According to r2SCAN+SOC, a neutral vacant Rh site (site 3 of 3) in Rh8Sr3B6 (space group Fmmm) (34-atom host supercell) has a density of states within about 0.4 eV of the Fermi level of 0.259 states/eV per atom. According to TPSS, WTiO4 (space group I-4m2) (remark: doubtful: a reported test of magnetic order or of stability may not show what is said of it) has a density of states within about 0.4 eV of the Fermi level of 0.329 states/eV per atom.